We ran r2SCAN on SrRhC2 (P41) and found that its free-carrier plasma frequency is 2.68 eV, its RMS Fermi velocity is 3.63 ×10⁵ m/s, its λ × ρ_0 is 26.3 ×10⁻¹⁶ Ω m², its minimum plasma frequency is 2.15 eV, its ω_p,max is 3.50 eV and its best-axis ρλ is 16.9 ×10⁻¹⁶ Ω m².